Br-covered InP(110) at a coverage of 2.7 Br atoms/nm², starting from the clean surface, 1.47 nm² cell; r2SCAN+rVV10 (remark: a rebuilt layer, which a real surface needn't reach); back bonds broken per computational cell: 4